PBEsol gives Cu<sub>3</sub>Ni<sub>2</sub>Rh<sub>3</sub> [Amm2] (remark: doubtful) a density of states within about 0.4 eV of the Fermi level of 1.472 states/eV per atom.
r2SCAN+SOC predicts that ordered Zr<sub>0.5</sub>Ti<sub>0.5</sub>TaSi<sub>4</sub> [Pmm2] has a density of states within about 0.4 eV of the Fermi level of 0.373 states/eV per atom.
PET-OMAD-S (machine-learned potential) gives In3Ga3N3PAs2 [P1] a shear modulus (Hill average) of 28.80 GPa, a Young's modulus (Hill average) of 77.80 GPa, a highest zone-centre vibration of the computed cell of 547.5 cm⁻¹, an energy of mixing from In6N3PAs2 and Ga6N3PAs2 in the P31m structure of 50.86 meV/atom, a Poisson's ratio (Hill average) of 0.351 and a Vickers hardness (empirical estimate) of 4.349 GPa.
HSE06 gives a (010)-oriented surface of BiLaO<sub>2</sub>Se [P2<sub>1</sub>/m] (8.1 Å thin film) a calculated smallest direct gap of 3.147 eV.
PBEsol predicts that Ba<sub>4</sub>I<sub>4</sub>Po [C2/m] (remark: without LO-TO splitting) has a highest zone-center phonon of 115 cm⁻¹.
PBEsol gives ordered NiZr<sub>0.625</sub>Ti<sub>0.375</sub> [I4/mmm] a density of states within about 0.4 eV of the Fermi level of 1.131 states/eV per atom and an energy of mixing from NiTi and NiZr in the I4/mmm structure of 21.45 meV/atom.
HSE06 predicts that a (010)-oriented surface of Pd<sub>2</sub>Ta [Immm] (5.8 Å thin film) has a work function of 4.28 eV.
PET-MAD-S 1.6 (machine-learned potential) gives GeMg<sub>2</sub>PtSr [I4mm] an elastic constant C44 of 27.31 GPa, a Poisson's ratio (Hill average) of 0.295, a longitudinal speed of sound in a polycrystal of 4.045 km/s, a transverse speed of sound in a polycrystal of 2.180 km/s and an elastic Debye temperature of 256.7 K.
HSE06 predicts that a (001)-oriented surface of CrN<sub>3</sub>Sr<sub>2</sub> [P-1] (12.1 Å thin film) has a surface energy of 0.88 J/m².
rSCAN gives In replacing Al (In<sub>Al</sub>) (3-fold site) in Al<sub>3</sub>Ir [P6<sub>3</sub>/mmc] (x_In = 16.7%) a density of states within about 0.4 eV of the Fermi level of 0.218 states/eV per atom.
PET-MAD-S 1.6+D3(BJ) (machine-learned potential) gives Ge substituting for Ga (site 3 of 3) in a sheet of InGa3Se4 (1 in 12) a substitution energy of 1.36 eV.
PBEsol predicts that CN<sub>3</sub>Nb<sub>3</sub>Ti [R3m] has an elastic constant C33 of 496.8 GPa, an elastic constant C44 of 208.1 GPa, a Poisson's ratio (Hill average) of 0.260, a longitudinal speed of sound in a polycrystal of 8.442 km/s, a transverse speed of sound in a polycrystal of 4.811 km/s and an elastic Debye temperature of 729.8 K.
HISS gives a (110)-oriented surface of PbYb [P4/mmm] (5.0 Å thin film) a work function of 2.83 eV.
r2SCAN predicts that Te replacing Se (Te<sub>Se</sub>) in NiAs-type SeTi [P6<sub>3</sub>/mmc] (on 1 of 18 sublattice sites) (remark: doubtful: the average over energy may be far from the value at the Fermi level itself, and can even change the other way) has a density of states within about 0.4 eV of the Fermi level of 0.693 states/eV per atom.
r2SCAN gives the neutral H interstitial (H<sub>i</sub>) in AgCuSnTe<sub>3</sub> [P2<sub>1</sub>/m] (cell size N<sub>atoms</sub> = 24) a largest shift of a host atom of 0.403 Å.
r2SCAN predicts that W substituting for Ga in zinc-blende GaSb [F-43m] (1 in 16) (remark: doubtful: a missing or small moment may come from starting with too little spin, or none) has a net spin moment of the cell of 1 μB and a largest spin moment on one atom of 0.727 μB.
HSE06 predicts that a neutral As antisite on the Ga site (As<sub>Ga</sub>) (site 2 of 3) in ordered In<sub>0.625</sub>Ga<sub>0.375</sub>As<sub>0.625</sub>Sb<sub>0.375</sub> [Cm] (48 atoms per supercell, pure elements as reference) has a formation energy of 1.58 eV.
HSE06 predicts that ordered In<sub>0.1</sub>Ga<sub>0.1</sub>Al<sub>0.8</sub>As<sub>0.8</sub>Sb<sub>0.2</sub> [Pm] has a formation energy of -0.50 eV per atom.
PET-OMat-S (machine-learned potential) predicts that a (100)-oriented surface of AgAuSc [P4/nmm] (7.0 Å thin film) has a surface energy of 1.41 J/m².
HSE12s gives Sn replacing Ga (Sn<sub>Ga</sub>) (next to 6 Mg and 3 Sc) in GaMgSc [P31m] (on 1 of 9 sublattice sites) a density of states within about 0.4 eV of the Fermi level of 0.394 states/eV per atom.
PET-OMat-S (machine-learned potential) gives Ta2NbGaN [Cmc21] a bulk modulus of 201 GPa.
r2SCAN+rVV10 gives P replacing Te (P<sub>Te</sub>) (site 1 of 2) in Se<sub>4</sub>Ta<sub>2</sub>Te<sub>2</sub>W [P3m1] (on 1 of 8 sublattice sites) a lattice constant a of 3.470 Å, a lattice constant c of 20.56 Å, a mean distance from the doped site to its 3 nearest neighbours of 2.380 Å and a change in volume per atom of -1.032 %.
PBEsol gives a neutral O vacancy (V<sub>O</sub>) (site 4 of 5) in LiMnO<sub>5</sub>P [P-1] (32 atoms per supercell, pure elements as reference) a formation energy of 3.19 eV.
LDA gives a neutral N vacancy (V<sub>N</sub>) (site 1 of 6) in Mg<sub>3</sub>N<sub>8</sub>Si<sub>3</sub>Y<sub>2</sub> [Pm] (32 atoms per supercell, pure elements as reference) (remark: doubtful: it includes the strain energy of another functional's geometry) a formation energy of 3.76 eV.
PBEsol gives Sn replacing Al (Sn<sub>Al</sub>) in Ag<sub>6</sub>Al<sub>2</sub>La [P4/mmm] (on 1 of 8 sublattice sites) a density of states within about 0.4 eV of the Fermi level of 0.424 states/eV per atom.
PBEsol predicts that a (111)-oriented surface of CMg<sub>2</sub>Rh<sub>6</sub> [Fm-3m] (4.5 Å thin film) has a work function of 4.83 eV.
r2SCAN gives Ga substituting for Al in Ag2Zn3Al2 [C2/m] (1 in 8) a density of states within about 0.4 eV of the Fermi level of 0.295 states/eV per atom.
PET-MAD-S 1.6 (machine-learned potential) gives a neutral Pt antisite on the W site (Pt<sub>W</sub>) in Mo<sub>7</sub>Pt<sub>3</sub>W<sub>2</sub> [Pm] (24 atoms per supercell, pure elements as reference) a formation energy of -1.48 eV.
PBEsol predicts that a neutral O vacancy (V<sub>O</sub>) (2-fold site) in BaO<sub>6</sub>Ta<sub>2</sub> [P4/mmm] (cell size N<sub>atoms</sub> = 36) (remark: doubtful: the moment doesn't fit the electron count, so bands are partly filled on this k-mesh) has a calculated widest gap near the Fermi level of 2.336 eV and a calculated gap between filled and empty levels of 0.000 eV. Measurements on undoped BaO6Ta2 (orthorhombic) find a band gap of 4.1 eV.
r2SCAN gives As replacing O (As<sub>O</sub>) (site 5 of 5) in Ba<sub>2</sub>Cl<sub>2</sub>NiO<sub>10</sub>Te<sub>4</sub> [P-1] (on 1 of 20 sublattice sites) a lattice constant a of 5.528 Å, a lattice constant b of 7.864 Å, a lattice constant c of 9.337 Å, a mean distance from the doped site to its 2 nearest neighbours of 2.574 Å and a change in volume per atom of 4.283 %.
LDA gives a neutral O interstitial in ZrPd6Zn [P4/mmm] (32-atom cell) a density of states within about 0.4 eV of the Fermi level of 0.597 states/eV per atom.
HSE06 gives a film, in (110) orientation, of Ni<sub>2</sub>W (slab thickness ca. 11 Å, Miller indices {111} in the underlying cubic lattice, Co substitution at the outermost Ni positions) a calculated band gap of 0.00 eV.